Within GGA-PBEsol, orthorhombic CGe3Si2 [Imm2] (+1% isotropic strain within the (001) plane) is found to have a mean density of states in a window of roughly ±0.2 eV centred on E_F of 0.048 states/eV per atom, a strain-induced change in total energy of 1.912 meV/atom and an average in-plane stress (σ_xx + σ_yy)/2 (tensile > 0) of 1.719 GPa. rhombohedral AsIn4NP2 [R3m] (at 6 GPa) was studied in LDA, where its mean density of states in a window of roughly ±0.2 eV centred on E_F equals 0.082 states/eV per atom. Within vdW-DF-cx, tetragonal BaO6SrTa2 [P4/mmm] (sheared by +3.6% between the [001] and [110] axes) is found to have a mean density of states in a window of roughly ±0.2 eV centred on E_F of 0.239 states/eV per atom, a strain-induced change in total energy of 3.673 meV/atom and a τ of 2.528 GPa. Within vdW-DF3-opt1, tetragonal AuBa2Sb [P4/mmm] is found to have a mean density of states in a window of roughly ±0.2 eV centred on E_F of 0.343 states/eV per atom and an avg. Fermi velocity v_F of 4.950 10⁵ m/s. trigonal AuInNiSn [P3m1] (+1.5% isotropic strain within the (11-20) plane) was studied in GGA-PBEsol, where its mean density of states in a window of roughly ±0.2 eV centred on E_F equals 0.528 states/eV per atom, its avg. Fermi velocity v_F equals 7.285 10⁵ m/s, its directionally averaged bare plasma frequency equals 6.842 eV, its mean ρ_0 × λ over crystal directions equals 9.049 10⁻¹⁶ Ω m² and its average in-plane stress (σ_xx + σ_yy)/2 (tensile > 0) equals 1.826 GPa. Within HSE, tetragonal BaGe2Rh2 [I4/mmm] (at the lattice parameters of BaAg2Ge2) is found to have a mean density of states in a window of roughly ±0.2 eV centred on E_F of 0.710 states/eV per atom. FePd3Al4 [P4/mmm] was studied in GGA-PBEsol, where its mean density of states in a window of roughly ±0.2 eV centred on E_F equals 0.373 states/eV per atom, its G_H equals 77.79 GPa, its VRH-averaged elastic modulus E equals 203.5 GPa, its stiffness matrix element C11 equals 252.6 GPa, its stiffness matrix element C12 equals 133.2 GPa and its stiffness matrix element C13 equals 144.9 GPa. Within HSE06+D3(BJ), monoclinic ordered TiS0.5Se1.5 [Pm] (+3% uniaxial deformation along [100]) is found to have a mean density of states in a window of roughly ±0.2 eV centred on E_F of 0.115 states/eV per atom, a strain-induced change in total energy of 2.986 meV/atom and a uniaxial tensile stress (negative in compression) of 1.482 GPa.